Q: What does PBE give for K4SbTaO6 (P3)?
A: The lowest optical-branch frequency at the BZ center (negative for an imaginary mode) is 57.61 cm⁻¹.